Calculated properties

Q: What does DFT (r2SCAN) give for the (110) surface of Os2TiAl (Fm-3m)?
A: The surface energy γ is 2.80 J m-2.

Task: estimate the DFT (r2SCAN) result for Au$_{2}$La$_{2}$Pd$_{15}$(01$\bar{1}$1) (R$\bar{3}$m).
Answer: surface energy γ 1.43 J m-2

Q: What does r2SCAN+rVV10 give for Ge$_{4}$S$_{7}$SeSn$_{4}$(10$\bar{1}$) (P2$_{1}$)?
A: The surface energy γ is 0.48 J m-2.

Q: What does DFT (r2SCAN) give for NOP(21$\bar{3}$1) (R32) (remark: may be polar)?
A: The surface energy γ is 1.38 J m-2.

Q: What does r2SCAN+rVV10 give for AgI(331) (F$\bar{4}$3m)?
A: The surface energy γ is 0.20 J m-2.

Q: What does DFT (r2SCAN) give for the (211) surface of AgGaGe2P4 (I-42m)?
A: The surface energy γ is 0.69 J m-2.

Q: What does DFT-PBEsol give for Cs$_{2}$GeO$_{3}$(12$\bar{3}$0) (P6$_{3}$)?
A: The surface energy γ is 0.18 J m-2.

Q: What does DFT (r2SCAN) give for AsCaF$_{2}$Sc(10$\bar{1}$0) (P6$_{3}$mc)?
A: The surface energy γ is 0.76 J m-2.

Q: What does DFT (r2SCAN) give for FeGe$_{2}$Mn$_{3}$(011) (Ibam)?
A: The surface energy γ is 1.21 J m-2.

Q: What does DFT (r2SCAN) give for the (102) surface of Fe2NiBe2Ga (P4/mmm)?
A: The surface energy γ is 2.03 J m-2.

Task: estimate the r2SCAN+rVV10 result for In$_{3}$SbSe$_{2}$(112) (I4/mmm).
Answer: surface energy γ 0.51 J m-2

Task: estimate the DFT-PBEsol result for the (210) surface of TaNiB2 (Pnma) (no spin).
Answer: surface energy γ 2.97 J m-2